Computed values

r2SCAN+rVV10 run on freestanding (111)-oriented cubic Fm-3m ZrO2 thin film with a thickness of 5 cation layers, surface loading of 2 H2O for every 45 Å² of each face (remark: not checked against measurements; the film left that phase as it relaxed, and what it became depends on the search) finished: average cation Bader charge in cation layer 1 from the surface (averaged over both surfaces) = 2.67 e, average cation Bader charge in cation layer 2 from the surface (averaged over both surfaces) = 2.68 e, average cation Bader charge in cation layer 3 from the surface (averaged over both surfaces) = 2.68 e
r2SCAN+rVV10 run on a free-standing (10-11) film of 6 cation layers cut from hexagonal (P-3m1) La2O3, indexed on a 3.9 × 3.9 × 6.1 Å cell, 2×1 cell, with 5 H2O taken up on each face per 55 Å² cell (remark: not checked against measurements) finished: average cation Bader charge in cation layer 1 from the surface (averaged over both surfaces) = 2.18 e, average cation Bader charge in cation layer 2 from the surface (averaged over both surfaces) = 2.10 e, average cation Bader charge in cation layer 3 from the surface (averaged over both surfaces) = 2.08 e
r2SCAN+rVV10 run on Pbcn Hf0.5Zr0.5O2 (100) slab in vacuum (6 cation layers), indices based on a 4.9 × 5.7 × 5.2 Å unit cell, alternating Hf/Zr layers, 1 NH substituted for O per 30 Å² on each side (remark: not checked against measurements; it may have no barrier to the lower form; only metastable) finished: average cation Bader charge in cation layer 1 from the surface (averaged over both surfaces) = 2.55 e, average cation Bader charge in cation layer 2 from the surface (averaged over both surfaces) = 2.61 e, average cation Bader charge in cation layer 3 from the surface (averaged over both surfaces) = 2.68 e
r2SCAN+rVV10 run on a free-standing (0001) film of 10 cation layers cut from wurtzite (P63mc) ZnO, 2×2 cell, with 2 × (F⁻ added on the positive face and H⁺ added on the negative face) per 36 Å² cell (remark: not checked against measurements) finished: ⟨q_Bader⟩ of cations in cation layer 1 (numbered from the surface that P points to) = 1.32 e, ⟨q_Bader⟩ of cations in cation layer 2 (numbered from the surface that P points to) = 1.27 e, ⟨q_Bader⟩ of cations in cation layer 3 (numbered from the surface that P points to) = 1.27 e, ⟨q_Bader⟩ of cations in cation layer 4 (numbered from the surface that P points to) = 1.27 e, ⟨q_Bader⟩ of cations in cation layer 5 (numbered from the surface that P points to) = 1.27 e, ⟨q_Bader⟩ of cations in cation layer 6 (numbered from the surface that P points to) = 1.27 e